{"compound": "near-interfacial (V_O + NH) defect in a-SiO2/a-InGaZnO4 heterostructure model 2", "system": "1.3 Å into the amorphous InGaZnO4 from interface 2", "method": "TASK", "remark": "one site in one model; the glass itself may hold the carrier; includes a wider rearrangement of the stack; its depth differs with its charge; the same calculation in HSE06 missed its lab check", "thermodynamic charge-state transition energy (+2/0) measured from the valence band top of amorphous InGaZnO4 [eV]": 0.38}